[HSE06] bixbyite indium sesquioxide (Ia-3), O interstitial, charge -1, spin 1/2, about C1 symmetry, nucleus: In with 7 O at 2.15 to 2.42 Å, 2.15 Å from the atom with the most spin (remark: this charge is never the stable one): indium-115 quadrupole coupling constant eQV_zz/h = 152 MHz, electric field gradient asymmetry parameter = 0.09, spin density integrated over the atom's Voronoi cell = -0.008 electrons, s-orbital spin population in the atom's PAW sphere = -0.006 electrons, integrated p spin density inside the atomic PAW sphere = -0.006 electrons, Nd↑ − Nd↓ in the atom's PAW sphere = 0.001 electrons